First-principles data

According to B2GP-PLYP-D3(BJ)//ωB97X-D3(BJ), dissociative electron attachment to gas-phase LaCl2Br yielding LaClBr⁻ + Cl (remark: not checked against measurements) has a thermochemical onset at 0 K of 3.92 eV.
At the r2SCAN-D4//ωB97X-D3(BJ) level, the gas-phase ion-pair formation e⁻ + GeH2(py) → GeH(py)⁺ + H⁻ + e⁻ (py: pyridine) (remark: not checked against measurements) shows a thermochemical onset at 0 K of 8.13 eV.
According to ωB97M-V//ωB97X-D3(BJ), the gas-phase ion-pair formation e⁻ + Ti(NMe2) → Ti⁺ + NMe2⁻ + e⁻ (remark: not checked against measurements; unsure, as CCSD(T) disagrees; a ground state's spin is unsure) has a thermochemical onset at 0 K of 8.82 eV.
According to ωB97M-V//ωB97X-D3(BJ), dissociative electron attachment to gas-phase AlH3(PH3) yielding H⁻ and AlH2(PH3) (remark: not checked against measurements) has a thermochemical onset at 0 K of 2.90 eV.
According to r2SCAN-D4//ωB97X-D3(BJ), the gas-phase dissociative electron attachment e⁻ + GaH2(NMe2) → GaH2⁻ + NMe2 (remark: not checked against measurements) has a thermochemical onset at 0 K of 2.12 eV.
At the B2GP-PLYP-D3(BJ)//ωB97X-D3(BJ) level, dissociative electron ionisation of an isolated HfH2F molecule into HfH2⁺, atomic fluorine and 2 outgoing electrons (remark: not checked against measurements; a structure keeps a stray imaginary mode) shows a thermochemical onset at 0 K of 14.11 eV.
At the B2GP-PLYP-D3(BJ)//ωB97X-D3(BJ) level, dissociative electron attachment to gas-phase FeOBr yielding Br⁻ and FeO (remark: not checked against measurements; the double hybrid and the other functionals disagree) shows a thermochemical onset at 0 K of 0.88 eV.
According to PBE0-D3(BJ)//ωB97X-D3(BJ), the gas-phase electron-impact dissociative ionization TeBr + e⁻ → Br⁺ + Te + 2e⁻ (remark: not checked against measurements) has a thermochemical onset at 0 K of 14.08 eV.